HSEsol run on AuAl (P4/nmm) finished: calculated band gap = 0.00 eV [expt.: AuAl (phase not stated): band gap = 0 eV (metallic, no gap)]
AFQMC run on B₆As₃PSb₂ (P1) finished: cohesive energy = 4.520 eV/atom
DFT-HSE06 run on KH₂I (Pmmn) finished: calculated smallest direct gap = 5.246 eV
r²SCAN+D3(BJ)-ATM run on BaCaHf2O6 (Imm2), on the lattice of SrCaHf2O6 finished: mean electronic relative permittivity = 4.241, long-wavelength refractive index (mean over directions) = 2.059
DFT-r2SCAN run on Ga₄Sb₃P (P-43m) finished: lattice constant a = 5.962 Å, density = 5.291 g/cm³, mean distance to the nearest neighbour = 2.512 Å, mean distance from Ga to its 4 nearest neighbours = 2.584 Å
DFT-PBEsol run on Pb₄CGe₃ (P-4m2) finished: density of states within about 0.2 eV of the Fermi level = 0.253 states/eV per atom
DFT-HSE06 run on LuNi₂P₂ (P-3m1) finished: density of states within about 0.2 eV of the Fermi level = 0.540 states/eV per atom
DFT-PBEsol run on CsSbBr6 (R-3), on the lattice of CsSbCl6 finished: lowest optical phonon at the zone centre (negative if imaginary) = 47.28 cm⁻¹
GW (G0W0 from r²SCAN) run on cubic barium stannate (Pm-3m) finished: calculated band gap = 2.79 eV [expt.: band gap = 3.1 eV (perovskite)]
DFT-r2SCAN run on Ga₃AlSeTe₃S₂ (Cm) finished: energy of formation = -0.59 eV per atom
DFT-r2SCAN run on Sr₂AuO₂Cl (R-3m), constrained to the Sr₂AuO₂Br lattice finished: calculated band gap = 3.07 eV
DFT-r2SCAN run on Ti₄ZrRh (P4/mmm) finished: density = 6.170 g/cm³, mean distance to the nearest neighbour = 2.778 Å, lattice constant a = 3.037 Å, lattice constant c = 11.25 Å, mean distance from the Ti site to its first shell of neighbours = 2.920 Å
DFT-r2SCAN run on TiNbMo₄ (F-43m) (remark: doubtful; without LO-TO splitting) finished: top optical phonon = 364 cm⁻¹
DFT-r2SCAN run on L12 ScRh₃, constrained to the TaRh₃ lattice finished: lowest optical phonon at the zone centre (negative if imaginary) = 163.3 cm⁻¹
DFT-r2SCAN run on Cu2ZnGeSe4 (I-4) (remark: without LO-TO splitting) finished: top optical phonon = 256 cm⁻¹
revTPSS run on Bi₂Ir (Fm-3m) finished: calculated band gap = 0.00 eV [expt.: Bi2Ir (phase not stated): band gap = 0 eV (a metal, no gap)]
DFT-r2SCAN run on RuCo₂Al₃ (P4/mmm) finished: density of states within about 0.2 eV of the Fermi level = 0.352 states/eV per atom, shear modulus (Hill average) = 133.8 GPa, Young's modulus (Hill average) = 329.0 GPa, elastic constant C11 = 354.8 GPa, elastic constant C12 = 116.9 GPa, elastic constant C13 = 128.9 GPa
PET-OMAD-S (machine-learned potential) run on Mg₃Cd₃Se₅Te (P3m1) (remark: without LO-TO splitting) finished: top optical phonon = 294 cm⁻¹
G0W0+BSE run on AgHgBiF₆ (P3) finished: binding energy of the lowest direct exciton = 0.991 eV, energy of the lowest bright exciton = 4.392 eV, refractive index at 589 nm with excitons = 1.813
DFT-PBEsol run on LaAuInGe₂ (I-4m2) finished: resistivity at 300 K = 35.8 μΩ cm
DFT-PBEsol run on AcAgOSe (P4/nmm) finished: elastic Debye temperature = 247.0 K
PET-OMat-S (machine-learned potential) run on Cu₃Zn₂Al (Cmmm) finished: volume = 13.0 Å³ per atom
rVV10 run on In₂TiCl₆ (C2/m) (remark: without LO-TO splitting) finished: top optical phonon = 315 cm⁻¹
DFT-PBEsol run on Ca₄Cu₃AuGa₂ (Cm), +1% equibiaxial strain in (001) finished: calculated band gap = 0.00 eV